First-principles data

rVV10 run on Bi2Ge3O9 (P63/m), W substituting for Ge, 1 in 6 finished: substitutional energy = 0.1 eV
SevenNet-l3i5 (machine-learned potential) run on GaNi4Sc (F-43m), Au_Ni, 1 of 16 replaced finished: substitutional energy = 0.5 eV
DFT-PBEsol run on chalcopyrite ZGP, Si_Zn, 1 of 8 replaced (remark: doubtful) finished: substitutional energy = 1.6 eV
BEEF-vdW run on Ti2ZrC3 (I4/mmm), B_C (next to 2 Ti and 4 Zr), 1 of 15 replaced (remark: doubtful: it includes the strain energy of another functional's geometry) finished: substitutional energy = 1.2 eV
optB88-vdW run on Sn2Ru (I4/mcm), Pt_Sn, 1 of 16 replaced (remark: doubtful: it includes the strain energy of another functional's geometry) finished: substitutional energy = 0.4 eV
PET-OMat-S (machine-learned potential) run on BeLiSb (Cmc21), Hg_Li, 1 of 8 replaced finished: substitutional energy = 2.5 eV
AM05 run on AlYGeO5 (Pbam), Bi_Ge, 1 of 4 replaced (remark: doubtful: it includes the strain energy of another functional's geometry) finished: substitutional energy = 4.2 eV
DFT-HSE06 run on IrNi3La2Ge4 (Cmm2), As_Ge (next to 2 Ir and 2 Ni), 1 of 12 replaced finished: substitutional energy = -0.4 eV